First-principles data

Compound, Symmetry, Theory, Interband ε2 (0.5 eV), Interband ε2 (0.75 eV), Interband ε2 (1 eV), Interband ε2 (1.25 eV), Interband ε2 (1.5 eV), Interband ε2 (2 eV)
PdSe2, Pbcn, r2SCAN, 81, 52, 44, 25, 19, 14
LaMgGa2, Pnma, r2SCAN, 47, 29, 19, 21, 19, 21